According to DFT-r2SCAN, CaPbSn2O6 [Pmm2] (at 3 GPa) has a longest O bond length in the first coordination shell of 2.094 angstrom and a (V − V0)/V0 of -1.927 %.
At the DFT (LDA) level, Pt5NiSb [P4/mmm] shows a net magnetic moment μ of 0.00 μB/atom.
At the DFT (LDA) level, WTiSSe2Te [P3m1] shows a N(E) within ~0.4 eV of EF of 0.377 states/eV per atom.
According to DFT-HSE06, BaCa5O6 [C2/m] (+3% biaxial strain in the (001) plane) has a longest Ca bond length in the first coordination shell of 2.571 angstrom and an ε⊥ (normal to the (001) plane) of -1.804 %.
According to rVV10, C2Cl4N3P [Cmcm] has a volume of 19.0 Å³/atom.
At the DFT-PBEsol level, KLuTe4 [P4/nbm] shows a stiffness matrix element C44 of 11.75 GPa, a ν_VRH of 0.261, an aggregate compressional wave velocity VP of 2.936 km/s, a transverse wave speed cT in a polycrystalline solid of 1.671 km/s and an elastic-constant Debye temperature TD of 173.8 K.
At the DFT-PBEsol level, Sr2Pd3ZnGe4 [P-4m2] (+1% uniaxial strain along [001]) shows a volume of 19.4 Å³/atom.
At the DFT-HSE06 level, RuAg2O2F4 [C2/m] shows a calculated bandgap of 1.88 eV.
According to r2SCAN+D3(BJ)-ATM, Zr2I5Cl [Amm2] has a volume of 37.9 Å³/atom.
At the DFT-r2SCAN level, Fe5SbAs3 [Imm2] (+4.5% shear strain between [001] and [100]) shows a N(E) within ~0.2 eV of EF of 0.621 states/eV per atom, a degree of spin polarisation around EF of -41.70 %, a largest single-site spin moment (m_max) of 2.879 Bohr magnetons, an E_strained − E_unstrained of 3.847 meV/atom and a shear stress component of 1.753 GPa.
At the optB88-vdW level, TiTe3Se [Ama2] shows a volume of 28.7 Å³/atom.
According to DFT-HSE06, Ba3BiAs4 [Immm] (+0.75% uniaxial strain along [001]) has a calculated bandgap of 0.00 eV.
According to MACE-MPA-0 (machine-learned potential), Cd3Al2O6 [R3m] has a volume of 12.9 Å³/atom.
According to HLE17, Pt2Sn [P63/mmc] has a calculated bandgap of 0.00 eV.
At the HSE12s level, Ti6C [P-31m] shows a volume of 15.6 Å³/atom.
At the PBEsol+D3(BJ) level, Ga3B2SbN3As3 [P31m] (at 3 GPa) shows a N(E) within ~0.4 eV of EF of 0.211 states/eV per atom.
At the DFT-r2SCAN level, LaScAl2O6 [P-3m1] (+1% uniaxial strain along [11-20]) shows a median optical excitation energy of 9.627 eV, an E_strained − E_unstrained of 0.411 meV/atom and a uniaxial stress (tension positive) of 1.254 GPa.
At the DFT-PBEsol level, PbMoF6 [I4/m] shows a N(E) within ~0.2 eV of EF of 0.987 states/eV per atom, a degree of spin polarisation around EF of 100 % and a largest single-site spin moment (m_max) of 1.230 Bohr magnetons.
At the DFT (LDA) level, MgCd2Zn2O5 [Cm] (remark: doubtful: it includes the strain energy of another functional's geometry) shows a formation energy per atom of -1.74 eV/atom.
According to DFT-PBEsol, LaAuZn2Si [Imm2] (+1.2% uniaxial strain along [100]) has a calculated bandgap of 0.00 eV.
At the DFT-PBEsol level, W3MoO12 [I4mm] (remark: doubtful) shows a hole effective mass (harmonic mean over directions) of 1.646 m0.
According to DFT-PBEsol, Hg3Ga2O6 [R-3c] (on the lattice of Sr3Ga2O6) has an electron effective mass m* of 1.15 m0.
At the DFT-r2SCAN level, IrSn [R-3m] shows a N(E) within ~0.4 eV of EF of 0.551 states/eV per atom and an energy relative to the Cmcm phase of 371.1 meV/atom.
According to DFT (LDA), AuSb2 [Fm-3m] has a N(E) within ~0.2 eV of EF of 0.318 states/eV per atom and an average electron speed at the Fermi level of 11.35 10⁵ m/s.